Task: estimate the r²SCAN on HSE06 geometries result for zinc on the lanthanum site in A-type La2O3 (charge +2, spin 3/2, about C3v symmetry, nucleus: La with 7 O at 2.34 to 2.76 Å, 2.75 Å from the atom with the most spin, mean of 3 alike) (remark: a lower, rearranged state exists; the ground state is unsure).
Answer: atomic spin population (Voronoi partitioning) -0.012 electrons

Q: What does hybrid DFT (HSE06) give for niobium on the hafnium site adjacent to magnesium on the hafnium site in m-HfO2 (charge -2, spin 1/2, about C1 symmetry, nucleus: Hf with 7 O at 1.99 to 2.28 Å, 3.38 Å from the atom with the most spin)?
A: The atomic spin population (Voronoi partitioning) is 0.009 electrons, the net s-electron spin within the atom's projector augmented-wave sphere is 0.001 electrons and the atomic d spin population ρd (PAW sphere) is 0.008 electrons.

Q: What does DD-PBE0 on HSE06 geometries give for scandium on the silicon site adjacent to oxygen on the carbon site in 4H-SiC (4H polytype, charge 0, spin 1/2, on the hexagonal site of C and the quasi-cubic site of Si, about C1 symmetry, nucleus: Si with 4 C at 1.87 to 1.89 Å, 2.92 Å from the atom with the most spin)?
A: The atomic spin population (Voronoi partitioning) is 0.030 electrons.

Task: estimate the r²SCAN on HSE06 geometries result for sulfur on the arsenic site adjacent to a gallium-on-arsenic antisite in zinc-blende GaAs (space group F-43m) (charge 0, spin 1/2, about C1 symmetry, nucleus: Ga with 3 As at 2.44 to 2.48 Å and 1 Ga at 2.52 Å, 2.52 Å from the atom with the most spin) (remark: sensitive to the k-mesh).
Answer: atomic spin population (Voronoi partitioning) 0.190 electrons

Q: What does DD-PBE0 on HSE06 geometries give for tellurium on the phosphorus site adjacent to silicon on the gallium site in zinc-blende GaP (charge +1, spin 1/2, about C3v symmetry, nucleus: Si with 3 P at 2.24 Å and 1 Te at 2.87 Å, part of the defect and with the most spin) (remark: this charge is never the stable one)?
A: The atomic spin population (Voronoi partitioning) is 0.385 electrons.

Q: What does r²SCAN on HSE06 geometries give for a substitutional sulfur impurity adjacent to a substitutional gold impurity in diamond cubic Si (charge +1, spin 1, about C3v symmetry, nucleus: Si with 4 Si at 2.35 to 2.36 Å, 7.7 Å from the atom with the most spin, mean of 6 alike) (remark: the ground state is unsure)?
A: The atomic spin population (Voronoi partitioning) is 0.016 electrons.

Q: What does r²SCAN on HSE06 geometries give for nickel on the silicon site in zinc-blende Si0.5Ge0.5 (space group F-43m) (an ordered alloy, charge -1, spin 1/2, about Cs symmetry, nucleus: Si with 4 Ge at 2.39 to 2.41 Å, 3.94 Å from the atom with the most spin, mean of 2 alike) (remark: not the lowest state that a search found; not HSE06's ground state)?
A: The atomic spin population (Voronoi partitioning) is 0.037 electrons.

Q: What does PBEsol on HSE06 geometries give for osmium on the titanium site in rutile TiO2 (charge +2, spin 1, about C2h symmetry, nucleus: Ti with 6 O at 1.84 to 2.09 Å, 3.05 Å from the atom with the most spin, mean of 2 alike)?
A: The atomic spin population (Voronoi partitioning) is 0.016 electrons.

Q: What does PBEsol on HSE06 geometries give for zinc on the gallium site adjacent to tin on the gallium site in β-Ga2O3 (charge +1, spin 1/2, on the Ga site with 4 O at a mean 1.84 Å and the Ga site with 6 O at a mean 2.00 Å, about Cs symmetry, nucleus: Sn with 6 O at 2.01 to 2.10 Å, part of the defect, 3.73 Å from the atom with the most spin)?
A: The atomic spin population (Voronoi partitioning) is 0.000 electrons.

Task: estimate the DD-PBE0 on HSE06 geometries result for cobalt on the zirconium site in baddeleyite (ZrO2) (charge -2, spin 3/2, about C1 symmetry, nucleus: Co with 6 O at 2.06 to 2.32 Å, part of the defect and with the most spin).
Answer: atomic spin population (Voronoi partitioning) 2.750 electrons

Q: What does hybrid DFT (HSE06) give for Y on Zr's site in HfZrO4 (space group Pc) (polar orthorhombic phase, Hf and Zr in alternate (001) planes, charge 0, spin 1/2, about C1 symmetry, nucleus: Hf with 7 O at 2.03 to 2.28 Å, 4.53 Å from the atom with the most spin) (remark: a lower, rearranged state exists)?
A: The atomic spin population (Voronoi partitioning) is 0.001 electrons, the Np↑ − Np↓ in the atom's PAW sphere is 0.001 electrons and the atomic d spin population ρd (PAW sphere) is -0.001 electrons.

Q: What does r²SCAN on HSE06 geometries give for a substitutional sulfur impurity adjacent to a substitutional germanium impurity in cubic diamond (C) (charge -1, spin 1/2, about Cs symmetry, nucleus: C with 4 C at 1.53 to 1.59 Å, 4.56 Å from the atom with the most spin)?
A: The atomic spin population (Voronoi partitioning) is 0.018 electrons.

Q: What does PBEsol on HSE06 geometries give for a vacancy on the nitrogen sublattice adjacent to scandium on the gallium site in wurtzite GaN (space group P6_3mc) (charge -1, spin 1, about Cs symmetry, nucleus: Ga with 4 N at 1.94 to 1.95 Å, 5.08 Å from the atom with the most spin) (remark: the ground state is unsure)?
A: The atomic spin population (Voronoi partitioning) is 0.014 electrons.

Task: estimate the hybrid DFT (HSE06) result for Re on Sn's site in rutile SnO2 (space group P42/mnm) (charge +2, spin 1/2, about D2h symmetry, nucleus: Re with 6 O at 1.89 to 1.94 Å, part of the defect and with the most spin).
Answer: atomic spin population (Voronoi partitioning) 0.768 electrons, net s-electron spin within the atom's projector augmented-wave sphere 0.012 electrons, Np↑ − Np↓ in the atom's PAW sphere 0.008 electrons and atomic d spin population ρd (PAW sphere) 0.797 electrons

Q: What does PBEsol on HSE06 geometries give for cadmium on the indium site adjacent to cadmium on the indium site in zinc-blende InP (charge -1, spin 1/2, about C2v symmetry, nucleus: In with 4 P at 2.52 to 2.57 Å, 2.52 Å from the atom with the most spin, mean of 2 alike) (remark: probably depends on the cell's size)?
A: The atomic spin population (Voronoi partitioning) is 0.000 electrons.

Task: estimate the PBEsol on HSE06 geometries result for hafnium on the aluminum site adjacent to calcium on the aluminum site in w-AlN (charge -1, spin 1/2, about C1 symmetry, nucleus: Hf with 5 N at 2.01 to 2.89 Å, part of the defect and with the most spin).
Answer: atomic spin population (Voronoi partitioning) 0.258 electrons

Q: What does DD-PBE0 on HSE06 geometries give for ruthenium on the aluminum site in sapphire (Al2O3) (charge +1, spin 1, about C1 symmetry, nucleus: Ru with 6 O at 1.93 to 1.99 Å, part of the defect and with the most spin)?
A: The atomic spin population (Voronoi partitioning) is 1.598 electrons.

Q: What does DD-PBE0 on HSE06 geometries give for manganese on the silicon site in sinoite (Si2N2O) (charge -2, spin 5/2, about C1 symmetry, nucleus: Si with 3 N at 1.64 to 1.75 Å and 1 O at 1.65 Å, 3.01 Å from the atom with the most spin, mean of 2 alike)?
A: The atomic spin population (Voronoi partitioning) is 0.012 electrons.

Task: estimate the hybrid DFT (HSE06) result for C on Si's site next to Ge on Si's site in β-Si3N4 (space group P63/m) (charge -1, spin 1/2, about C1 symmetry, nucleus: Si with 4 N at 1.72 to 1.74 Å, 2.49 Å from the atom with the most spin).
Answer: atomic spin population (Voronoi partitioning) 0.034 electrons, net s-electron spin within the atom's projector augmented-wave sphere 0.006 electrons, Np↑ − Np↓ in the atom's PAW sphere 0.009 electrons and atomic d spin population ρd (PAW sphere) 0.008 electrons